{"compound": "O at the (10-12)[1-210] symmetric tilt grain boundary in hcp Ru", "system": "interstitial, 2.92 solute atoms per nm²", "method": "DFT-r2SCAN", "shortest O–Ru interatomic distance [angstrom]": 1.96, "oxygen solute charge by Bader partitioning [e]": -0.98, "change in grain boundary normal expansion with respect to the clean boundary [angstrom]": 0.23}